First-principles data

With r2SCAN ΔSCF on r2SCAN+rVV10 geometries, we obtain for a surface Al atom (bonded to 3 O, and to O of the adsorbate; 0.5 Å above the adsorbate-free surface's top heavy atom) beside reacted acetic acid (split into C2H3O2 (on Al) and H (on O)) on clean α-Al2O3(0001) slab (coverage 0.73 per nm²) (remark: its calibration, in a metal, may not carry over; other products may be lower) an Al 2p3/2 BE (vs. E_vac of the adsorbate-free surface, one-point calibration to experiment) of 78.79 eV.